compound; symmetry; functional; result
monoclinic F2 O1 Ru1; P2₁, #4; r²SCAN; magnetization M 0.00 μB/atom
tetragonal Cr2 Cu1 Ni9; P4/mmm, #123; r²SCAN; computed energy band gap 0.00 eV
monoclinic Ag2 Ir1 O4; C2/m, #12; r²SCAN; E_form -0.50 eV/atom
monoclinic O11 Sr4 V4; Pm, #6; r2SCAN+U; "Bader volume averaged over Sr sites 15.7 Å^3; Bader volume averaged over V sites 8.1 Å^3; Bader volume averaged over O sites 12.8 Å^3"